Within PET-OMAD-S (machine-learned potential), monoclinic ordered In₀.₆Ga₀.₂Al₀.₂P₀.₄As₀.₆ (space group Cm) is found to have a bulk modulus of 62 GPa.
Within rVV10, a two-dimensional structure of rhombohedral BiGeSbTe₄ (space group R3m) (2 monolayers) (remark: doubtful) is found to have a work function of 4.3 eV.
Within PBE+D3(BJ), a sheet of NbWSe3S (space group Cm) (1 layer) is found to have a mean distance to the nearest neighbour of 2.493 Å, a height between the outermost atoms of 3.416 Å, a lattice constant a of 6.654 Å and a lattice constant b of 11.56 Å.
wurtzite mercuric telluride (101̄0) (12.0 Å thick) was studied in PBEsol, where its surface energy equals 0.2 J/m².
Within rVV10, a two-dimensional structure of rhombohedral GST124 (space group R3m) (2 monolayers) (remark: doubtful) is found to have a work function of 5.4 eV.
Within PBEsol, the neutral Cu interstitial (Cuᵢ) in trigonal I₆Pb₂Sn (space group P3̄m1) (vs. pure elements, 36 atoms/cell) (remark: doubtful: it includes the strain energy of another functional's geometry) is found to have a formation energy of 1.8 eV.
A two-dimensional structure of monoclinic BiSbTe₃ (space group C2/m) (2 monolayers) was studied in vdW-DF-C09, where its electron affinity equals 4.4 eV.
Within PBE0, cubic ordered AlAs₀.₇₅P₀.₂₅ (space group P4̄3m) is found to have a theoretical band gap of 2.7 eV.